GGA-PBEsol gives interstitial Fe (Fe<sub>i</sub>) diffusion in cubic diamond (C) (path: the lowest for long-range travel, charge 0) (remark: a rival form or path lies close; the same calculation in r2SCAN missed its lab check) a pressure derivative of the migration barrier, dE_m/dP of 1.6 Å^3, a rate of change of the diffusion barrier with equibiaxial tensile strain in the (001) plane of -76 meV/%, a minimum strain derivative of the migration barrier over orientations, uniaxial stress along [110] (tensile strain positive) of -169 meV/% and a max. dE_m/dε over orientations (uniaxial stress ∥ [110], tensile ε > 0) of 94 meV/%. HSE predicts that B migration by the vacancy mechanism in 4H-SiC in P63mc (path: the lowest for long-range travel within one plane, on C's site, paired with a vacancy of C, charge +1) (remark: a rival form or path lies close; not checked against measurements) has a pressure derivative of the migration barrier, dE_m/dP of 2.3 Å^3, a rate of change of the diffusion barrier with equibiaxial tensile strain in the (001) plane of -76 meV/%, a minimum strain derivative of the migration barrier over orientations, uniaxial stress along [100] (tensile strain positive) of -186 meV/% and a max. dE_m/dε over orientations (uniaxial stress ∥ [100], tensile ε > 0) of 148 meV/%. GGA-PBEsol predicts that interstitial Mn (Mn<sub>i</sub>) diffusion in monoclinic HfO<sub>2</sub> in P2<sub>1</sub>/c (path: the lowest for long-range travel within one plane, charge +3) (remark: a rival form or path lies close; not checked against measurements) has a pressure derivative of the migration barrier, dE_m/dP of 16.9 Å^3. r²SCAN predicts that interstitial Cu (Cu<sub>i</sub>) diffusion in rhombohedral LaAlO<sub>3</sub> (path: the lowest for long-range travel, charge +1) (remark: rough, as the host's stress is far from linear; a rival form or path lies close; an unconfirmed saddle; not checked against measurements) has a pressure derivative of the migration barrier, dE_m/dP of 3.8 Å^3, a rate of change of the diffusion barrier with equibiaxial tensile strain in the (001) plane of -42 meV/%, a minimum strain derivative of the migration barrier over orientations, uniaxial stress along [100] (tensile strain positive) of -42 meV/% and a max. dE_m/dε over orientations (uniaxial stress ∥ [100], tensile ε > 0) of 48 meV/%. GGA-PBEsol gives interstitial Li (Li<sub>i</sub>) diffusion in Ge (path: the lowest for long-range travel, charge +1) (remark: the same calculation in r2SCAN missed its lab check) a pressure derivative of the migration barrier, dE_m/dP of 2.9 Å^3, a rate of change of the diffusion barrier with equibiaxial tensile strain in the (001) plane of -14 meV/%, a minimum strain derivative of the migration barrier over orientations, uniaxial stress along [110] (tensile strain positive) of -15 meV/% and a max. dE_m/dε over orientations (uniaxial stress ∥ [110], tensile ε > 0) of 2 meV/%. HSE gives interstitial S (S<sub>i</sub>) diffusion in InGaZnO<sub>4</sub> in P2/m (with its cations ordered, path: the lowest for long-range travel along one line, charge 0) (remark: a rival form or path lies close; not checked against measurements) a pressure derivative of the migration barrier, dE_m/dP of 1.9 Å^3, a rate of change of the diffusion barrier with equibiaxial tensile strain in the (001) plane of 64 meV/% and a change in migration barrier per unit tensile strain, uniaxial stress along [100] of 149 meV/%. GGA-PBEsol predicts that interstitial Mn (Mn<sub>i</sub>) diffusion in β-Ga<sub>2</sub>O<sub>3</sub> in C2/m (path: the lowest for long-range travel along one line, charge +3) (remark: a rival form or path lies close; not checked against measurements) has a pressure derivative of the migration barrier, dE_m/dP of -1.2 Å^3. HSE gives vacancy-mediated Ga diffusion on the Zn sublattice in ZnO (path: the lowest for long-range travel within one plane, charge -1) (remark: a rival form or path lies close; not checked against measurements) a pressure derivative of the migration barrier, dE_m/dP of -6.4 Å^3, a rate of change of the diffusion barrier with equibiaxial tensile strain in the (001) plane of 103 meV/%, a minimum strain derivative of the migration barrier over orientations, uniaxial stress along [100] (tensile strain positive) of -14 meV/% and a max. dE_m/dε over orientations (uniaxial stress ∥ [100], tensile ε > 0) of 95 meV/%. HSE gives interstitial Ti (Ti<sub>i</sub>) diffusion in Si (path: the lowest for long-range travel, charge +1) (remark: the same calculation in r2SCAN missed its lab check) a pressure derivative of the migration barrier, dE_m/dP of 8.8 Å^3, a rate of change of the diffusion barrier with equibiaxial tensile strain in the (001) plane, lowest value over orientations of -73 meV/%, a biaxial strain sensitivity of the activation energy for migration, (001) plane, tension positive, signed maximum over orientations of -65 meV/%, a minimum strain derivative of the migration barrier over orientations, uniaxial stress along [110] (tensile strain positive) of -76 meV/% and a max. dE_m/dε over orientations (uniaxial stress ∥ [110], tensile ε > 0) of 8 meV/%. HSE gives interstitial B (B<sub>i</sub>) diffusion in cubic In<sub>2</sub>O<sub>3</sub> (path: the lowest for long-range travel, charge +3) (remark: a rival form or path lies close; not checked against measurements) a pressure derivative of the migration barrier, dE_m/dP of -1.2 Å^3, a rate of change of the diffusion barrier with equibiaxial tensile strain in the (001) plane, lowest value over orientations of -85 meV/%, a biaxial strain sensitivity of the activation energy for migration, (001) plane, tension positive, signed maximum over orientations of 81 meV/%, a minimum strain derivative of the migration barrier over orientations, uniaxial stress along [110] (tensile strain positive) of -51 meV/% and a max. dE_m/dε over orientations (uniaxial stress ∥ [110], tensile ε > 0) of 106 meV/%. r²SCAN predicts that Y migration by the vacancy mechanism in hexagonal La2O3 in P-3m1 (path: the lowest for long-range travel within one plane, on La's site, paired with a vacancy of La, charge -3) (remark: a rival form or path lies close; an unconfirmed saddle; not checked against measurements) has a pressure derivative of the migration barrier, dE_m/dP of 7.4 Å^3, a rate of change of the diffusion barrier with equibiaxial tensile strain in the (001) plane of 98 meV/%, a minimum strain derivative of the migration barrier over orientations, uniaxial stress along [100] (tensile strain positive) of -14 meV/% and a max. dE_m/dε over orientations (uniaxial stress ∥ [100], tensile ε > 0) of 35 meV/%. HSE gives Si migration by the interstitial mechanism in zinc-blende GaP in F-43m (path: the lowest for long-range travel, charge +2) (remark: a rival form or path lies close; not checked against measurements) a pressure derivative of the migration barrier, dE_m/dP of -1.7 Å^3, a rate of change of the diffusion barrier with equibiaxial tensile strain in the (001) plane, lowest value over orientations of -7 meV/%, a biaxial strain sensitivity of the activation energy for migration, (001) plane, tension positive, signed maximum over orientations of 47 meV/%, a minimum strain derivative of the migration barrier over orientations, uniaxial stress along [110] (tensile strain positive) of -88 meV/% and a max. dE_m/dε over orientations (uniaxial stress ∥ [110], tensile ε > 0) of 81 meV/%. RPBE gives vacancy-mediated Ag diffusion on the Au sublattice in Au (path: the lowest for long-range travel) (remark: a rival form or path lies close; the same calculation in PBEsol missed its lab check) a pressure derivative of the migration barrier, dE_m/dP of 3.4 Å^3, a rate of change of the diffusion barrier with equibiaxial tensile strain in the (111) plane, lowest value over orientations of -26 meV/%, a biaxial strain sensitivity of the activation energy for migration, (111) plane, tension positive, signed maximum over orientations of -4 meV/%, a minimum strain derivative of the migration barrier over orientations, uniaxial stress along [100] (tensile strain positive) of -41 meV/% and a max. dE_m/dε over orientations (uniaxial stress ∥ [100], tensile ε > 0) of 18 meV/%. GGA-PBEsol predicts that vacancy-mediated Pt diffusion on the Mo sublattice in Mo (path: the lowest for long-range travel) (remark: a rival form or path lies close; this method missed its lab check) has a pressure derivative of the migration barrier, dE_m/dP of 0.3 Å^3, a rate of change of the diffusion barrier with equibiaxial tensile strain in the (110) plane, lowest value over orientations of -84 meV/%, a biaxial strain sensitivity of the activation energy for migration, (110) plane, tension positive, signed maximum over orientations of 35 meV/%, a minimum strain derivative of the migration barrier over orientations, uniaxial stress along [100] (tensile strain positive) of -52 meV/% and a max. dE_m/dε over orientations (uniaxial stress ∥ [100], tensile ε > 0) of 22 meV/%. r²SCAN gives Co migration by the interstitial mechanism in HfZrO4 in Pc (an ordered alloy, path: the lowest for long-range travel along one line, charge +3) (remark: a change of spin could lower the barrier; a rival form or path lies close; not checked against measurements) a pressure derivative of the migration barrier, dE_m/dP of 0.1 Å^3. HSE gives Zn migration by the vacancy mechanism in wurtzite GaN in P63mc (path: the lowest for long-range travel within one plane, on Ga's site, paired with a vacancy of Ga, charge -4) (remark: the pair may not be bound; a rival form or path lies close; not checked against measurements) a pressure derivative of the migration barrier, dE_m/dP of -2.6 Å^3, a rate of change of the diffusion barrier with equibiaxial tensile strain in the (001) plane of 66 meV/%, a minimum strain derivative of the migration barrier over orientations, uniaxial stress along [100] (tensile strain positive) of -46 meV/% and a max. dE_m/dε over orientations (uniaxial stress ∥ [100], tensile ε > 0) of 127 meV/%. r²SCAN gives F migration by the interstitial mechanism in C54 TiSi2 in Fddd (path: the lowest for long-range travel along one line) (remark: a rival form or path lies close; not checked against measurements) a pressure derivative of the migration barrier, dE_m/dP of 0.2 Å^3, a rate of change of the diffusion barrier with equibiaxial tensile strain in the (001) plane of 21 meV/% and a change in migration barrier per unit tensile strain, uniaxial stress along [100] of 41 meV/%. GGA-PBEsol gives He migration by the interstitial mechanism in Cu in Fm-3m (path: the lowest for long-range travel) (remark: this method missed its lab check) a pressure derivative of the migration barrier, dE_m/dP of -0.2 Å^3, a rate of change of the diffusion barrier with equibiaxial tensile strain in the (111) plane, lowest value over orientations of -30 meV/%, a biaxial strain sensitivity of the activation energy for migration, (111) plane, tension positive, signed maximum over orientations of 13 meV/% and a change in migration barrier per unit tensile strain, uniaxial stress along [100] of 0 meV/%. r²SCAN gives In migration by the vacancy mechanism in θ-TaN in P-6m2 (path: the lowest for long-range travel within one plane, on Ta's site, paired with a vacancy of Ta) (remark: a rival form or path lies close; not checked against measurements) a pressure derivative of the migration barrier, dE_m/dP of 1.7 Å^3, a rate of change of the diffusion barrier with equibiaxial tensile strain in the (001) plane of -82 meV/%, a minimum strain derivative of the migration barrier over orientations, uniaxial stress along [100] (tensile strain positive) of -84 meV/% and a max. dE_m/dε over orientations (uniaxial stress ∥ [100], tensile ε > 0) of 80 meV/%. HSE predicts that interstitial P (P<sub>i</sub>) diffusion in zinc blende SiGe in F-43m (an ordered alloy, path: the lowest for long-range travel, charge +1) (remark: a rival form or path lies close; not checked against measurements) has a pressure derivative of the migration barrier, dE_m/dP of -3.3 Å^3, a rate of change of the diffusion barrier with equibiaxial tensile strain in the (001) plane, lowest value over orientations of -19 meV/%, a biaxial strain sensitivity of the activation energy for migration, (001) plane, tension positive, signed maximum over orientations of 80 meV/%, a minimum strain derivative of the migration barrier over orientations, uniaxial stress along [110] (tensile strain positive) of -70 meV/% and a max. dE_m/dε over orientations (uniaxial stress ∥ [110], tensile ε > 0) of 96 meV/%. r²SCAN gives interstitial H (H<sub>i</sub>) diffusion in Ir (path: the lowest for long-range travel) (remark: the same calculation in PBEsol missed its lab check) a pressure derivative of the migration barrier, dE_m/dP of 1.2 Å^3, a rate of change of the diffusion barrier with equibiaxial tensile strain in the (111) plane, lowest value over orientations of -95 meV/%, a biaxial strain sensitivity of the activation energy for migration, (111) plane, tension positive, signed maximum over orientations of -24 meV/% and a change in migration barrier per unit tensile strain, uniaxial stress along [100] of -12 meV/%. r²SCAN gives vacancy-mediated Mg diffusion on the W sublattice in W (path: the lowest for long-range travel) (remark: the same calculation in PBEsol missed its lab check) a pressure derivative of the migration barrier, dE_m/dP of 0.9 Å^3, a rate of change of the diffusion barrier with equibiaxial tensile strain in the (110) plane, lowest value over orientations of -92 meV/%, a biaxial strain sensitivity of the activation energy for migration, (110) plane, tension positive, signed maximum over orientations of 53 meV/%, a minimum strain derivative of the migration barrier over orientations, uniaxial stress along [100] (tensile strain positive) of -10 meV/% and a max. dE_m/dε over orientations (uniaxial stress ∥ [100], tensile ε > 0) of -5 meV/%. HSE gives vacancy-mediated Sc diffusion on the Al sublattice in alpha-Al<sub>2</sub>O<sub>3</sub> (path: the lowest for long-range travel, charge -3) (remark: a rival form or path lies close; not checked against measurements) a pressure derivative of the migration barrier, dE_m/dP of 4.9 Å^3, a rate of change of the diffusion barrier with equibiaxial tensile strain in the (001) plane of -94 meV/%, a minimum strain derivative of the migration barrier over orientations, uniaxial stress along [100] (tensile strain positive) of -115 meV/% and a max. dE_m/dε over orientations (uniaxial stress ∥ [100], tensile ε > 0) of 46 meV/%. RPBE predicts that vacancy-mediated Au diffusion on the Ta sublattice in α-Ta (path: the lowest for long-range travel) (remark: the same calculation in PBEsol missed its lab check) has a pressure derivative of the migration barrier, dE_m/dP of 2.1 Å^3, a rate of change of the diffusion barrier with equibiaxial tensile strain in the (110) plane, lowest value over orientations of -48 meV/%, a biaxial strain sensitivity of the activation energy for migration, (110) plane, tension positive, signed maximum over orientations of 0 meV/% and a change in migration barrier per unit tensile strain, uniaxial stress along [100] of -6 meV/%.